First-principles data

According to r2SCAN+rVV10, Cl$_8$Cu$_2$KV (#2) has an average spin moment per Cu atom including induced moments of 0.50 μB and an average spin moment per V atom including induced moments of 1 μB.
According to r2SCAN+U, CoO$_6$SbZr (#102) has an average spin moment per Co atom including induced moments of 4 μB.
At the r2SCAN level, AgF$_9$K$_3$Mg$_2$ (#12) shows an average spin moment per Ag atom including induced moments of 1 μB.
At the r2SCAN level, AlCoMnO$_4$ (#91) shows an average spin moment per Co atom including induced moments of 2.95 μB and an average spin moment per Mn atom including induced moments of 3.95 μB.